- amorphous indium zinc oxide with an atomic In:Zn ratio of 1:1, In atom (bonded to 5 O and 1 H; to 6 O without the defect; 2.44 Å from the defect) at an O vacancy with one H 4.2 Å away (charge +1; as H on metal; the missing O was bonded to 3 In and 1 Zn; the metals nearest to the vacant site are In at 2.0 Å, In at 2.3 Å, In at 2.5 Å, Zn at 2.6 Å and Zn at 2.6 Å): r2SCAN (remark: not checked against measurements; a learned potential made the glass; without the cell's charged background, about 0.2 eV higher per unit of positive charge; with the core hole its sign may differ) In 1s binding energy shift in the initial-state approximation, relative to the In mean in the pristine film 0.52 eV, initial-state In 1s core-level shift (CLS) from the same atom's binding energy in the pristine structure 0.50 eV
- amorphous In-Ga oxide (In:Ga = 3:1), In atom (neighbours O at 2.10, 2.17, 2.17, 2.23 and 2.23 Å; H at 1.92 Å; nearest metal In at 3.15 Å; 1.92 Å from the defect) at an O vacancy holding one H (charge +1; as H on metal; the missing O was bonded to 3 In and 1 Ga; nearest metals In at 2.1 Å, Ga at 2.2 Å, In at 2.2 Å, In at 2.5 Å and In at 3.4 Å): LAK on r2SCAN geometries (remark: such values missed their lab check, which had only other elements; a learned potential made the glass) ¹¹⁵In NQCC (C_Q) 125 MHz, quadrupolar asymmetry parameter ηQ 0.69
- gaseous AlBr3(C2H4), name: tribromo(ethylene)aluminium: G0W0@ωB97X-D3(BJ)//ωB97X-D3(BJ) (remark: not checked against measurements) EB of occupied level 2 (numbered from the HOMO, degenerate levels grouped) 10.8 eV, EB of occupied level 3 (numbered from the HOMO, degenerate levels grouped) 10.9 eV, EB of occupied level 4 (numbered from the HOMO, degenerate levels grouped) 11.1 eV, EB of occupied level 5 (numbered from the HOMO, degenerate levels grouped) 12.4 eV, EB of occupied level 6 (numbered from the HOMO, degenerate levels grouped) 12.8 eV, EB of occupied level 7 (numbered from the HOMO, degenerate levels grouped) 14.6 eV
- α-quartz SiO2 [P3221], Sn on Si's site next to interstitial O, in its lowest form at each charge: r2SCAN (remark: the supercell may bias an open shell's anisotropy; not checked against measurements) ∂E^f/∂ε_biax, (001) plane, tensile ε > 0, q = +1, EF = VBM -106 meV/%, strain derivative of the defect formation energy for uniaxial stress along [100] (tensile strain positive), charge state +1, EF at the VBM, minimum over defect orientations -91 meV/%, maximum strain derivative of the defect formation energy over orientations, uniaxial tension along [100], charge state +1, Fermi level at the VBM 30 meV/%
- bare (0001) face of beta-Si3N4, surface Si atom (bonded to 3 N, and to F of the adsorbate; 0.2 Å below the adsorbate-free surface's top heavy atom; Si-N 1.68 to 1.75 Å, Si-adsorbate F 1.57 Å; one of 3 alike) beside reacted SF6 (split into F2S (on N) and 4 × F (on Si)), coverage = 0.67/nm2: r2SCAN on r2SCAN+rVV10 geometries (remark: the surface is metastable, as it has a lower form; other products may be lower) Bader effective charge of silicon in the ground state 3.13 e, Bader charge on core-ionised Si, counting the hole's positive charge 3.16 e, spread of the Si 2p3/2 initial-state shifts across like atoms (highest minus lowest) 0.34 eV
- RuSi [Pm-3m], Zn on Si's site, rich limits set by the pure elements or spontaneous vacancies, ignoring other compounds: r2SCAN (remark: not checked against measurements; may not be converged with the cell's size) solution energy of Zn under Ru-rich conditions, relative to bulk Zn -0.21 eV, solution energy of Zn under Si-rich conditions, relative to bulk Zn 0.06 eV
- InP, (O_P + Mg_In) complex, charge 0, atom: O with 1 Mg at 2.09 Å and 3 In at 2.33 Å, part of the defect: r2SCAN ground-state partial charge on oxygen from Bader analysis -1.27 e
- P21/c monoclinic phase of Hf0.5Zr0.5O2 with La dopants on 6.25% of cation sites and Ta co-dopants on 6.25%, in-plane cell vectors of the polar phase's (001) plane scaled by +2% biaxial strain, own orientation of lowest energy, one special quasi-random Hf14Zr14La2Ta2O64 cell: PBEsol (remark: not checked against measurements) ΔE vs. polar Pca21 film -68.5 meV per formula unit
- gaseous Al(SH), name: (sulfanyl)aluminium: binary-encounter-Bethe (BEB) theory on Hartree-Fock orbitals with an ωB97M-V threshold (remark: this method missed its lab check) maximum of the total ionization cross section σ_ion(E) for electron collisions 8.08 Å²
- RuO2 [P4_2/mnm], bound F–vacancy pair, with the vacancy on the Ru site,, F adjacent to 2 Ru and 2 O, with off-site displacement of host O: r2SCAN (remark: run without spin, though r2SCAN would give the crystal moments) energy quantum of the softest of the three localised fluorine vibrations with the host held fixed 25 meV, energy quantum of the second-highest of the three localised fluorine vibrations with the host held fixed 47 meV, highest F vibrational frequency ħω in the rigid-lattice approximation 52 meV
- pyridine adsorbed on GaN(10-10), with one OH on each top Ga and one H on each top N, coverage 1.01 × 10¹⁴ cm⁻², molecular state: rev-vdW-DF2//r2SCAN+rVV10 (remark: not checked against measurements) ΔE_ads (negative means binding) -0.61 eV
- H2* dissociation to 2 H* on Mo(321) pre-covered with 7.2 Cl atoms/nm², surface cell area 1.11 nm²: RPBE//rev-vdW-DF2 (remark: not checked against measurements) ΔE_rxn (species adsorbed separately) -0.64 eV
- AlN, Tc_Al center, net charge +2, S = 1 spin state, roughly trigonal (C_3v): r2SCAN on HSE06 geometries total aluminum spin population 0.13 electrons, total nitrogen spin population 0.44 electrons, total technetium spin population 1.42 electrons
- amorphous multicomponent oxide with In, Ga and Zn cations in a mole ratio of 2:1:3, O atom (bonded to 2 In, 1 Ga and 1 Zn at 1.94 to 2.42 Å), undefected host, quenched structure no. 4: r2SCAN (remark: such values missed their lab check; a learned potential made the glass) NQCC C_Q for ¹⁷O 2.06 MHz, quadrupolar asymmetry parameter ηQ 0.78
- reaction SiH3CH3* → CH3* + SiH3* on Ni/Si-terminated NiSi(111) precovered with 1.9 dmap per nm², 1.54 nm² cell, dmap: 1-dimethylamino-2-propoxide: harmonic transition-state theory on optB88-vdW//rev-vdW-DF2 (remark: the same calculation in rev-vdW-DF2 missed its lab check on clean surfaces' barriers; the layer has a lower arrangement that the search missed; a lower path, on which other bonds change too, may exist) log10 of the reverse rate constant in s⁻¹ at 300 °C, per site at unit coverages -13.5, log10 of the probability of reaction per impinging gas molecule at 300 °C, provided the layer does not block it -16.4
- aqueous-phase reaction of H2O with GeH2(GeH3)-GeH3 (Ge cluster model) that breaks the Ge-Ge bond, competing direct path, no adduct formed, not the lowest path found, 6 extra explicit waters, pure water: PBE0-D3(BJ)/SMD//B3LYP-D4 (remark: this method missed its lab check; ωB97M-V's barriers for Ge and SiGe are far above those from measured etch rates) largest free energy barrier at 25 °C measured from the reactants or any preceding minimum 164.9 kJ/mol
- hydroxylated α-Al2O3(0001), with 15.3 bridging OH per nm², band of the C-H stretch of CH bonded to two C and Ru (the higher in wavenumber of 2 such; one mode per cell) at the reacting site after the step Ru(chd)(CO)3 → Ru(chd)(CO)2* + CO (chd = 1,3-cyclohexadiene), 1.4 nm² cell: rev-vdW-DF2 (remark: such values missed their lab check in r2SCAN+rVV10; the product may have lower forms) harmonic vibrational wavenumber ν̃ 3076 cm^-1
- reaction AlCpCl* → Al(Cp)* + Cl* on Al-terminated Ni2Al3(10-11): optB88-vdW//rev-vdW-DF2 (remark: this method puts whole depositions too far uphill) ΔE_rxn (species adsorbed separately) -0.14 eV
- Ge(100)-p(2×2) (clean, buckled dimers), surface Ge atom (bonded to 3 Ge, and to Zr of the adsorbate; 0.4 Å below the adsorbate-free surface's top heavy atom; one of 2 alike) beside the adsorbed product of the step ZrCl4 → ZrCl3* + Cl*, coverage = 0.78/nm2: r2SCAN on r2SCAN+rVV10 geometries (remark: the product may have lower forms) Bader effective charge of germanium in the ground state -0.22 e, Bader charge on core-ionised Ge, counting the hole's positive charge -0.49 e, spread of the Ge 3d5/2 initial-state shifts across like atoms (highest minus lowest) 0.08 eV
- solid Pt(C8H8NO)2 (C8H8NO has SMILES CC([O-])=Cc1ccccn1), molecular crystal, space group P21/c, 2 formula units per primitive cell, hypothetical packing copied from the Pd analogue: r2SCAN-D4//rev-vdW-DF2 (remark: the same calculation in rev-vdW-DF2 missed its lab check on differences between like compounds) energy of sublimation in the static-lattice approximation 146.2 kJ/mol, enthalpy of sublimation at 298 K 142.4 kJ/mol, DFT-D4 dispersion term in the electronic sublimation energy 95.4 kJ/mol
- ZnO, S_i center, at the global minimum of its migration energy profile: r2SCAN (remark: a rival form or path lies close; not checked against measurements) Ω_rel for q = +2 with EF at the valence-band maximum 28.4 Å³, V_rel (q = +2, EF = CBM) 31.7 Å³
- gaseous PtCCl2O, the monomer of Pt2(CO)2Cl4, from the crystal with space group P42/m, 2 formula units per primitive cell: rev-vdW-DF2 total dipole moment 0.54 D, lowest ω_harm 40 cm^-1
- the aqueous cleavage of the Ge-O bond of Ge(GeH3)3-OGeH3 (a cluster model of germanium's native oxide) by H2O2 (keeping its O-O bond), 3 further explicit waters, etchant at 1 mol/L, an alternative to the lowest path found, associative path: LC-ωPBE-D3(BJ)/SMD//B3LYP-D4 (remark: this method missed its lab check; rough, as a constrained structure stands in for a saddle) largest free energy barrier at 25 °C measured from the reactants or any preceding minimum 112.5 kJ/mol
- exit-channel complex of the protolysis InCl2I(g) + HI(g) → InClI2(g) + HCl(g), spin singlet: PW6B95-D3(BJ)//ωB97X-D3(BJ) (remark: not checked against measurements) ΔH(298 K) relative to separated reactants -55.1 kJ/mol
- monoclinic HfO2 [P21/c], In on Hf's site next to Ti on Hf's site, charge 0, spin 1/2, about C1 symmetry, nucleus: O with 1 Ti at 1.89 Å and 2 Hf at 2.15 to 2.19 Å, 2.59 Å from the atom with the most spin: PBEsol on HSE06 geometries (remark: a lower, rearranged state exists) a_iso(¹⁷O) -9.78 MHz, ¹⁷O anisotropic hfi parameter (A∥ − a)/2 -17.0 MHz, quadrupolar coupling constant χ of oxygen-17 -1.81 MHz, integrated spin magnetization in the atom's Voronoi volume 0.111 electrons
- the reaction RhCl(CO)2* → Rh(CO)2* + Cl* on Rh(211) precovered with 7.5 CO per nm², 1.07 nm² cell: RPBE//rev-vdW-DF2 activation energy from the adsorbed reactant 0.86 eV
- interstitial O near the Al2O3/Al0.25Ga0.75N(0001) interface, 5.9 Å into the Al0.25Ga0.75N from interface 1, the Ga face, (0001), of Al0.25Ga0.75N against Al2O3, bonded to 1 Al + 3 Ga at charge +2, bonded to 1 Al + 2 Ga at charge -2: TASK (remark: one site in one model; a metastable level in HSE06; includes a wider rearrangement of the stack; the defect moves or rebonds away from this site; the same calculation in HSE06 missed its lab check) (+2/+1) charge transition level above the VBM of Al0.25Ga0.75N 1.24 eV, (+1/0) charge transition level above the VBM of Al0.25Ga0.75N 1.12 eV
- amorphous SiO2 on amorphous InGaZnO4, O atom (bonded to 1 Si at 1.69 Å, 1 Ga at 1.87 Å and 1 In at 2.33 Å; 3.0 Å from the defect's centre; 0.1 Å into the amorphous InGaZnO4 from the interface) at an O vacancy with added S (charge 0; 1.5 Å into the amorphous InGaZnO4 from the interface) in a stack: HSE06 ΔSCF (remark: atoms' shifts narrowly missed their lab check; one small model of the interface) O 1s chemical shift from the average binding energy in the bulk-like region of the amorphous InGaZnO4 in the absence of the defect 1.18 eV
- MgZnSe2 [P-4m2], Ca on Mg's site, an ordered alloy: DD-RSH-CAM (remark: a charge may not be stable) maximum stable charge state, q_max 2 e, minimum stable charge state 0.00 e
- F-covered monoclinic HfO2(-111), 18.3 F atoms/nm², reaction Hf(HCOO)* + 3 F* → Hf vacancy + HfF3(HCOO)(g) at a top Hf atom (originally bonded to 6 F; already out on the surface, 6.3 Å from its lattice site), with surface reconstruction, 1.31 nm² surface cell: r2SCAN+rVV10 (remark: not checked against measurements; includes a rearrangement of the surface; the surface has many rebuilt forms, and lower ones may exist; the surface is metastable, as it has a lower form) energy cost of releasing the etch product from the surface into the gas phase 3.23 eV
- hydroxylated β-Ga2O3(010) with 5.8 terminal and 5.8 bridging OH/nm², reaction O-H* + Zr(NMe2)4 → O-Zr(NMe2)3* + HNMe2 (first ligand exchange), 1.37 nm² surface cell: HSE06-D3(BJ)//r2SCAN+rVV10 (remark: r2SCAN+rVV10 missed its lab check on barriers; a barrierless path may exist; a surface atom is also pulled from its site; other bonds change too; the path ends above the lowest product, and the step's own rise may be far lower) Ea,overall incl. desorption (largest energy increase from any state to a later one) 0.86 eV
- Mg_5 supported on Si(100)(2×1)-H, two H per dimer (one on each dimer atom), energetically preferred 3D or upright adsorption geometry: r2SCAN+rVV10 shortest Mg-Mg internuclear distance in the cluster 2.95 Å, d_min to surface H 2.26 Å, Q_Bader of the cluster 2.84 e, total Hirshfeld spin moment of the cluster 0.0 μ_B, adhesion energy relative to the free cluster frozen in its supported geometry (positive = bound) 1.93 eV